Computed values

| formula | functional | remark | result |
|---|---|---|---|
| C2/m Nb2Se(001) on P42/nmc ZrO2(001) | r2SCAN+rVV10 | this method failed a lab check: work of separation | work of separation W_sep 1.01 J/m2 |
| SnS2 on WTeS | r2SCAN+rVV10 | - | interlayer binding energy 14.98 meV/Å^2; interlayer distance 3.413 Å; interface dipole barrier 0.003 eV |
| P63/mmc Ho(10-10) on P-4m2 Ga2AsP(001) [zincblende (100)] | r2SCAN+rVV10 | - | minimum distance across the interface d_min 2.74 Å; potential step due to the interface dipole -0.66 eV |
| crystalline NiW/amorphous ZrO2 interface, with 7 interfacial O atoms per nm² | r2SCAN meta-GGA | a learned potential made the glass; this method failed its lab check | eWF 4.524 eV |
| Pnnm OsP2(101) on Cmcm BaZnOS(010) | r2SCAN+rVV10 | - | work of separation W_sep 1.04 J/m2; minimum distance across the interface d_min 2.30 Å; potential step due to the interface dipole 1.07 eV |
| crystalline Ag3Ta on amorphous Al2O3 with 4.5 O/nm² between them | r2SCAN meta-GGA | a learned potential made the glass; this method failed its lab check | eWF 4.847 eV |
| Nb(110) on NaF(110) (rock salt structure) | r2SCAN+rVV10 | this method failed a lab check: a work of adhesion's change between two substrates | work of separation W_sep 0.92 J/m2; W_adh (upper limit 2 × metal surface energy) 0.92 J/m2; equilibrium contact angle 129 degrees |
| tetragonal ZrO2 (001)/monoclinic Al2O3 (100) stack | r2SCAN+rVV10 with HSE06 band edges | - | barrier height for holes going from the film to the substrate -1.66 eV; barrier height for electrons going from the substrate to the film -2.61 eV |
| amorphous Si0.9Ga0.1O1.42N0.35 on 4H-SiC | r2SCAN with hybrid band edges | a learned potential made the glass; this method failed a lab check: barrier for electrons | conduction band offset (CBO, the insulator relative to the semiconductor) 2.597 eV |
| interface of SrZrO3 with BaTiO3 (substrate: BaTiO3(001)) | a dielectric-dependent hybrid + SOC | this method failed a lab check: barrier for electrons | barrier height for electrons going from the first layer to the second layer -1.876 eV |
| Nb4O5 (101) covered by LaCu2 (10-11) | r2SCAN+rVV10 | - | work of separation W_sep 2.26 J/m2; minimum distance across the interface d_min 1.99 Å; V_CPD -1.28 eV |
| CdAs2O6 (10-11) covered by Nb2O5 (001) | r2SCAN+rVV10 | - | work of separation W_sep 1.19 J/m2; minimum distance across the interface d_min 1.83 Å; potential step due to the interface dipole -0.06 eV |